Computed values

When Hf<sub>5</sub>Ag in P4/mmm, #123 is calculated with DFT-r2SCAN, the volume is 21.4 Å³/atom.
When Pt2CuAl in P4/mmm is calculated with DFT-PBEsol (remark: without LO-TO splitting), the highest zone-center phonon is 263 cm-1.